{"formula": "CaMg8Y3", "sg": "P3m1, no. 156", "xc": "HSE", "density of states within about 0.4 eV of the Fermi energy [states/eV per atom]": 0.725}